{"formula": "a-InGaZnO4", "case": "O atom (neighbours Ga at 1.90 Å (which has 4 O), In at 2.12 Å (5 O), In at 2.30 Å (5 O), In at 2.59 Å (6 O); 3.93 Å from the defect) at an O vacancy (charge +2; the missing O was bonded to 1 In, 1 Ga and 1 Zn; nearest metals In at 2.2 Å, Ga at 2.4 Å, Zn at 2.7 Å, Zn at 2.8 Å and In at 3.2 Å)", "xc": "r2SCAN with a full core hole", "remark": "such values missed their lab check; a learned potential made the glass", "O K-edge XANES onset shift (same atom, with defect minus without) [eV]": 0.25, "defect-induced shift of the same atom's O K-edge absorption centroid [eV]": -0.56}